First-principles data

Al₂YLaO₆ in R32, no. 155 (uniaxial [112̄0] strain of +2.4%) was studied in r²SCAN+D3(BJ), where its long-wavelength refractive index (mean over directions) equals 2.038.